First-principles data

formula, symmetry, case, theory, result
S5 Se3 Sn4, Cm, +1.5% equibiaxial strain in (001), PBE+D3(BJ), maximum first-shell Sn–neighbour separation r_max 2.722 Å; (001) out-of-plane strain -1.596 %
O1 Sn1, Cmc21, at a pressure of 2 GPa, PBE+D3(BJ), maximum first-shell Sn–neighbour separation r_max 2.413 Å; volumetric strain -5.909 %
PdAuSn8, C222, -1% biaxial strain in the (001) plane, PBE, maximum first-shell Sn–neighbour separation r_max 3.084 Å; (001) out-of-plane strain 0.807 %
Au1 Bi4 Cu1 Sn4, C2, +2.4% equibiaxial strain in (001), PBE, maximum first-shell Sn–neighbour separation r_max 3.439 Å; (001) out-of-plane strain -2.102 %
η-AuSn4, Ccce, -1.5% equibiaxial strain in (001), PBEsol, maximum first-shell Sn–neighbour separation r_max 3.006 Å; (001) out-of-plane strain 1.403 %
Ge1 Si5 Sn2, Cm, uniaxial strain ε = +2.4% along [001], PBEsol, maximum first-shell Sn–neighbour separation r_max 2.700 Å; strain averaged over the two transverse directions -0.679 %
Ge5 Si3 Sn2, C2, uniaxial strain ε = -3% along [100], PBEsol, maximum first-shell Sn–neighbour separation r_max 2.632 Å; strain averaged over the two transverse directions 0.784 %
Ge1 Sn1, I212121, -2.4% equibiaxial strain in (001), PBEsol, maximum first-shell Sn–neighbour separation r_max 2.765 Å; (001) out-of-plane strain 2.213 %
Ge1 O8 Sn3, C2/m, +3% equibiaxial strain in (001), PBEsol, maximum first-shell Sn–neighbour separation r_max 2.118 Å; (001) out-of-plane strain -3.655 %
Si3 Sn1, Fmm2, -0.75% equibiaxial strain in (010), PBEsol, maximum first-shell Sn–neighbour separation r_max 2.612 Å; (010) out-of-plane strain 0.675 %
O2 Sn1 Zn1, Imma, at a pressure of 6 GPa, r²SCAN, maximum first-shell Sn–neighbour separation r_max 2.179 Å; volumetric strain -14.39 %
Cd1 Cu2 O4 Sn1, C2/m, -0.75% equibiaxial strain in (001), r²SCAN, maximum first-shell Sn–neighbour separation r_max 2.113 Å; (001) out-of-plane strain 0.818 %